Calculated properties

Ag3S4Sb (Pmn21, #31), ion: Ag, by: vacancy, directions: 1
functional: r2SCAN (on a learned potential's structures, which DFT didn't relax again where its forces were small, with any size correction from that potential's own relaxations)
Ag vacancy migration barrier along the lowest-energy path: 0.39 eV